Calculations on Zn-site Cu (Cu_Zn) in ordered Cd0.5Zn0.5Te (R3m) (1-in-7 replacement) with PET-OMat-S (machine-learned potential) yield a substitution energy E_sub of 0.91 eV.
Calculations on a 2D form of ordered MoSe0.5Te1.5 (Pm) (3-layer) with r2SCAN+D3(BJ) yield a mean nearest-neighbour distance of 2.641 Å, a vertical distance between the top and bottom atoms of 17.88 Å and an average interlayer distance d of 6.997 Å.
Calculations on the (100) surface of Mo2CoB2 (Immm) (9.4 Å film) with r2SCAN+rVV10 yield a surface formation energy of 4.43 J m-2.
Calculations on a neutral missing Fe atom (V_Fe) in CsFeCl4 (caesium tetrachloroferrate(III)) (Pnma) (24-atom simulation cell) with DFT (r2SCAN) yield a mean radial shift ⟨Δr⟩ of the defect's first neighbours (negative if inward) of -0.029 Å and a displacement d_max of the most displaced host atom of 1.326 Å.